DFT results

InP in F-43m, P recoil, [0.75 0.4 1] knock-on in a 144-atom cell at 0 K, 4-fold coordinated by In, launched 54° from the vector to a bonded neighbour, initial line of flight passing 1.4 Å from the P atom 3.9 Å ahead by r²SCAN molecular dynamics (remark: not checked against measurements) → stored energy E<sub>stored</sub> of the relaxed displacement damage from a primary knock-on atom of 10.9 eV 3.16 eV, stored energy E<sub>stored</sub> of the relaxed displacement damage from a primary knock-on atom of 11.9 eV 3.78 eV, stored energy E<sub>stored</sub> of the relaxed displacement damage from a primary knock-on atom of 14.3 eV 5.96 eV
gas-phase protolysis MoO2(acac)2 + H2O2 → MoO2(acac)(OOH) + Hacac, Hacac: acetylacetone (enol), acac: acetylacetonate by transition-state theory with Eckart tunneling on PBE0-D3(BJ)//ωB97X-D3(BJ) (remark: the same calculation in ωB97M-V missed its lab check on rates) → base-10 logarithm of the limiting high-pressure rate constant k<sub>∞</sub> in cm³ molecule⁻¹ s⁻¹ at 100 °C -14.5, base-10 logarithm of the limiting high-pressure rate constant k<sub>∞</sub> in cm³ molecule⁻¹ s⁻¹ at 200 °C -14.5, base-10 logarithm of the limiting high-pressure rate constant k<sub>∞</sub> in cm³ molecule⁻¹ s⁻¹ at 300 °C -14.5, base-10 logarithm of the limiting high-pressure rate constant k<sub>∞</sub> in cm³ molecule⁻¹ s⁻¹ at 400 °C -14.5
Mg-Ta codoped zincblende GaN with 8.33% and 4.17% of the cations replaced, respectively, fully relaxed Ga<sub>42</sub>Mg<sub>4</sub>Ta<sub>2</sub>N<sub>48</sub> supercell, one special quasi-random structure by DFT-PBEsol (remark: the same calculation in HSE06 missed its lab check) → theoretical energy band gap (counting any defect levels) 1.23 eV
zinc-blende AlP in F-43m, interstitial Mg, charge +2, no free-carrier scattering, 1e20 defects/cm³ by r²SCAN + T-matrix and Boltzmann transport (remark: this method missed its lab check on dopants that give free carriers; the defect's scattering is probably a little low) → lattice thermal conductivity κ<sub>L</sub> at 300 K with the defect modeled as a massless force-constant perturbation 67.0 W m⁻¹ K⁻¹
the reaction OCCH2CO* → CH2CO* + CO* on Ir(100) by r²SCAN+rVV10//rev-vdW-DF2 (remark: the same calculation in rev-vdW-DF2 missed its lab check) → activation barrier relative to the adsorbed reactant 0.65 eV
N<sub>2</sub>H<sub>4</sub>* → 2 NH<sub>2</sub>* on F-precovered Ru(0001) (11.8 F/nm²), A = 1.02 nm² by harmonic transition-state theory on RPBE//rev-vdW-DF2 → log10(k<sub>f</sub>/s⁻¹) at 200 °C -2.9, log10(k<sub>f</sub>/s⁻¹) at 300 °C 0.0, log10(k<sub>f</sub>/s⁻¹) at 400 °C 2.1, log10 of the reverse rate constant in s⁻¹ at 300 °C, per site at unit coverages 5.1
Sb on W's site in amorphous W2N, mean over sites by RPBE on r²SCAN geometries (remark: not checked against measurements; a learned potential made the glass; only 2 sites gave a value; sites were chosen for an easy hop of the host's atom) → defect-pair binding energy with a neighbouring V_W (positive: attractive, negative: repulsive) 0.55 eV
diamond cubic Si in Fd-3m, Pt on Si's site next to Te on Si's site, net spin 1 μB at charge +1 and 0 μB at charge 0 by DFT-r2SCAN (remark: the spin is unsure) → mass-weighted structural difference ΔQ = (Σ m<sub>i</sub> ΔR_i²)^½ between charge states +1 and 0 2.84 amu^½ Å, maximum atomic displacement between charge states +1 and 0 0.14 Å
PtAl<sub>2</sub> in Fm-3m by PBEsol + non-self-consistent spin-orbit coupling on rescaled r²SCAN geometries (remark: not checked against measurements) → bulk ballistic conductance per unit area along [011] at 300 K 0.857 ×10¹⁵ S/m²
clean α-Al<sub>2</sub>O<sub>3</sub>(0001), surface Al atom (bonded to 4 O; 1.9 Å below the adsorbate-free surface's top heavy atom) beside the adsorbed product of the step SiCl3* → SiCl2* + Cl* (earlier: Si2Cl6 dissociates at its bond to SiCl3; SiCl3 = trichlorosilyl), θ = 0.73 nm⁻² by r²SCAN ΔSCF on r²SCAN+rVV10 geometries (remark: its lab check passed, but had no case like this; its calibration, in a metal, may not carry over; the product may have lower forms) → Al 2p3/2 binding energy (referenced to the vacuum level of the adsorbate-free surface, calibrated to one measured line) 79.83 eV
bilayer of GaSe-type GaInS2 (S-Ga-In-S from the bottom) in AbbA BaaB stacking, stacking listed bottom to top, anions in uppercase by rev-vdW-DF2 (remark: not checked against measurements) → van der Waals gap (distance between facing atomic planes) 3.066 Å, Δφ (electrostatic potential in vacuum, above minus below) -643.0 mV, interlayer shear mode (SM) frequency for rigid layers 14.4 1/cm, wavenumber of the rigid-layer breathing mode 29.0 1/cm
a-InGaO (In:Ga = 1:5), O atom (bonded to 1 In and 2 Ga; 3.93 Å from the defect) at an O vacancy holding two H (charge 0; as two H on metals; the missing O was bonded to 1 In and 2 Ga; nearest metals Ga at 1.6 Å, Ga at 2.1 Å, In at 2.4 Å, Ga at 3.2 Å and Ga at 3.6 Å) by DFT-r2SCAN (remark: such values missed their lab check; a learned potential made the glass) → ¹⁷O NMR quadrupolar coupling parameter C_Q 5.19 MHz, asymmetry η<sub>Q</sub> of the quadrupole coupling tensor 0.35